First-principles data

Nb3Ir [Pm-3n], (321)-oriented surface / DFT-r2SCAN / surface energy γ 2.87 J m-2
Ni2Rh [Immm], (013)-oriented surface / DFT-r2SCAN / surface energy γ 2.08 J m-2
Ti5N4 [I4/m], (310)-oriented surface / DFT-r2SCAN / surface energy γ 1.74 J m-2
spinel CdAl2O4, (110)-oriented surface / DFT-r2SCAN / surface energy γ 1.62 J m-2
Ti2Si [I4/mcm], (312)-oriented surface / DFT-r2SCAN / surface energy γ 2.35 J m-2
epsilon-Fe3Ge, (11-20)-oriented surface / DFT-r2SCAN / surface energy γ 1.81 J m-2
Hf2Au [I4/mmm], (001)-oriented surface / DFT-r2SCAN / surface energy γ 1.60 J m-2
double perovskite La2ZnIrO6, (11-3)-oriented surface / DFT-r2SCAN / surface energy γ 1.26 J m-2
VSb3O7 [P-1], (-111)-oriented surface / r2SCAN+rVV10 / surface energy γ 0.44 J m-2
CsAs2Te4 [P1], (100)-oriented surface / r2SCAN+rVV10 / surface energy γ 0.21 J m-2
As2Se5 [Fdd2], (001)-oriented surface / r2SCAN+rVV10 (remark: may be polar) / surface energy γ 0.36 J m-2
Heusler Fe2TiSn [Fm-3m], (331) surface / DFT-r2SCAN / surface energy γ 1.78 J m-2